Computed values

| Crystal | System | Theory | Remark | Result |
|---|---|---|---|---|
| gas-phase reaction Si(CH3)2(N(CH3)2)2 + cyclo[CH2SiH2CH2SiH2] → Si(CH3)2(N(CH3)2)(CH2SiH2CH2SiH2N(CH3)2) | second reactant: a molecular model of a carbosilane ring of two Si; surface modeled: a low-k organosilicate | PBE0-D3(BJ)//ωB97X-D3(BJ) | not checked against measurements | 298 K reaction enthalpy -85.3 kJ/mol |
| gas-phase dissociative ionization e⁻ + In(MeCp)Me → In(MeCp)⁺ + CH3 + 2 e⁻ | - | B2GP-PLYP-D3(BJ)//ωB97X-D3(BJ) | not checked against measurements; a structure keeps a stray imaginary mode | thermodynamic threshold (T = 0 K) 7.61 eV |
| non-crystalline In–Ga–Zn oxide with [In]:[Ga]:[Zn] = 1:4:1 | Ga atom (neighbours O at 1.82, 1.84 and 1.85 Å; nearest metal Zn at 3.04 Å; 1.84 Å from the defect) with the most spin in its sphere at an O vacancy (charge +1; the missing O was bonded to 3 Ga; nearest metals Ga at 1.8 Å, Ga at 2.0 Å, Ga at 2.2 Å, Zn at 2.9 Å and Ga at 2.9 Å) | HSE06 on r²SCAN geometries | a learned potential made the glass; it may ionize in a larger cell; this form is never the stable one in HSE06 | spin-up minus spin-down s-electron count in the atomic PAW sphere 0.105 electrons; p-orbital spin population in the atom's PAW sphere 0.095 electrons; d-orbital spin population in the atom's PAW sphere 0.009 electrons |
| decomposition of chemisorbed or physisorbed C2H6 to surface-bound C2H5 and H on N/Ti-terminated TiN(100) | - | r²SCAN+rVV10//rev-vdW-DF2 | the same calculation in rev-vdW-DF2 missed its lab check | activation energy from the adsorbed reactant 1.42 eV; apparent activation energy relative to the gas-phase reactant 1.10 eV |
| non-crystalline In–Ga–Zn oxide with [In]:[Ga]:[Zn] = 1:1:4 | Zn atom (bonded to 4 O; 3.29 Å from the defect) at an O vacancy holding one H (charge -1; as H on metal; the missing O was bonded to 1 In, 1 Ga and 2 Zn; nearest metals Zn at 1.6 Å, In at 1.6 Å, Zn at 2.1 Å, Zn at 2.4 Å and Ga at 2.9 Å) | r²SCAN | not checked against measurements; a learned potential made the glass; it may ionize in a larger cell; metals trap two of the electrons, and in HSE06 such forms are almost never as stable as charge +1; without the cell's charged background, about 0.2 eV higher per unit of positive charge; with the core hole its sign may differ | initial-state zinc 1s core-electron binding energy minus its mean value in the film without defects -0.36 eV; defect-induced initial-state shift in the Zn 1s binding energy of the same atom -0.04 eV |
| bare Cu(111) surface | reaction [C4H9O3P]H* + RuCp2 → [C4H9O3P]Ru(C5H5)* + CpH (RuCp2 = bis(cyclopentadienyl)ruthenium) at a full inhibitor layer of butylphosphonic acid (bound by BuPO3H2 → PC4H10O3* + ½ H2; 5.4 per nm²), less one molecule per cell,, 1.48 nm² supercell, gas pressure 10 Pa | transition-state theory on r²SCAN+rVV10 | not checked against measurements; a higher saddle may lie on the way; from a constrained structure, not a true saddle; the reference layer relaxed to a lower form; with estimated vibrations | Arrhenius activation energy E_a with the adsorbed state as initial state, T = 250 °C 3.11 eV; log10(A / s⁻¹) for the reaction from the adsorbed state at 250 °C 12.7; log10 of the first-order rate constant for reaction of the adsorbed species, in s⁻¹, at 250 °C -17.3; log10 of the rate constant of the reverse reaction in s⁻¹ at 250 °C 3.8; log10 of the site-normalised forward rate (s⁻¹) at 250 °C, reverse step neglected -25.6 |
| pristine Ag(111) | ordered monolayer of the phosphonic acid C4H11O3P (R-PO(OH)2 → RPO3H* + ½ H2, R = butyl), Γ = 3.47 molecules nm⁻², 1/cell | rev-vdW-DF2 | this kind of calculation missed its lab check; such changes were mostly too negative | work function change upon coating -0.61 eV |
| clean RuAl(110) slab | C atom (bonded to 3 H and C; one of 3 alike) of intact adsorbed (2,4-dimethylpentadienyl)(ethylcyclopentadienyl)ruthenium, adsorbed at an areal density of 1.00/nm² | r²SCAN on r²SCAN+rVV10 geometries | partly dissociated, with a bond stretched by over 18% | Bader effective charge of carbon in the ground state 0.07 e; final-state Bader charge of C, including the core-hole charge -1.08 e; gain in QTAIM electron population of the adsorbate due to the core hole (exaggerates the charge transfer) 0.79; max–min spread in initial-state C 1s chemical shifts among like atoms 0.27 eV |
| gas-phase reaction Zr(NMe2)3(acac) → Zr(NMe2)2(acac) + NMe2 | acac: acetylacetonato | a collision-limit estimate on ωB97M(2)//PBE0-D3(BJ) | not checked against measurements | log10 of an upper bound on the high-pressure rate constant in s⁻¹ at 200 °C -14.5; log10 of an upper bound on the high-pressure rate constant in s⁻¹ at 300 °C -8.4; log10 of an upper bound on the high-pressure rate constant in s⁻¹ at 400 °C -4.2 |
| the reaction HCN* → CH* + N* on Si-terminated CoSi2(111) | - | harmonic transition-state theory on r²SCAN+rVV10//rev-vdW-DF2 | the same calculation in rev-vdW-DF2 missed its lab check on barriers; the surface itself rearranges | log10 of the backward rate constant in site⁻¹ s⁻¹ at 300 °C and unit coverages 3.3 |
| Y2Si2O7 with an amorphous structure | reaction Si-O + H2O → Si-OH + H-O of one molecule with one Si-O bond, one site chosen for a low-lying TS, bond length 1.62 Å, attacked Si neighbors: 4 O, leaving O neighbors: 1 Si + 2 Y, angles to the bond: 94°, 126° | r²SCAN on r²SCAN+rVV10 geometries | barely checked against measurements; a learned potential made the glass; other bonds change too; probably about 0.2 eV too low, to judge by coupled cluster on molecules; the search is unsure in glasses with a metal; the attacked bond doesn't fully break | transition-state energy relative to the gas-phase molecule and pristine glass 0.47 eV |
| thermal ALD of Rh on Rh(111) using sequential pulses of Rh(Me-amd)(CO)2, O3 and H2 | doses: 10 Pa for 2 s then 100 Pa for 10 s then 100 Pa for 10 s, with 5 s purges, Me-amd: N,N'-dimethylacetamidinate | a mean-field microkinetic model on optB88-vdW//rev-vdW-DF2 (worse than guessing on published processes) | this model missed its lab check; depends on steps whose barriers are unknown; the model has no sink for the precursor's carbon, so any that stays limits growth | ALD window lower temperature limit, 50–400 °C scan 175 °C |